With r2SCAN+rVV10, we obtain for a surface W atom (bonded to 10 W, and to Cl of the adsorbate; level with the adsorbate-free surface's top heavy atom; one of 6 alike) beside intact adsorbed MoCl5 on W(110) (clean surface) (coverage 0.88 × 10¹⁴ cm⁻²) (remark: may be in another magnetic state; at best metastable, as a reacted form is lower) a minimum W–W bond length of 2.68 angstrom, a longest W–W bond length of 3.19 angstrom and a d(W–Cl_ads) of 2.70 angstrom.